Calculated properties

formula	symmetry	functional	remark	highest zone-center phonon [cm-1]
triclinic C5H5NS3	P-1	r2SCAN+D3(BJ)	without LO-TO splitting	3182
tetragonal Nb2Mn3Al	P4/mmm	PET-OMat-S (machine-learned potential)	without LO-TO splitting	316